Calculated properties

When olivine-type NiLiAsO4 is calculated with r2SCAN+U, the D_calc is 4.59 g/cm^3 and the decomposition energy (negative if stable) is 5 meV per atom.
Experiment gives Be5Co (phase not stated) a density of 3.446 g/cm³ (X-ray density). When cubic Be5Co (F-43m) is calculated with OFR2, the D_calc is 3.57 g/cm^3 and the density of states at the Fermi level is 0.47 per eV per atom.